First-principles data

| Crystal | Symmetry | Case | Method | CBM depth below vacuum [eV] |
|---|---|---|---|---|
| Al2Cu2Te3S(11-1) slab | C2 | Al-terminated, with Te beneath, from the bulk band edges | r2SCAN+rVV10 | 3.61 |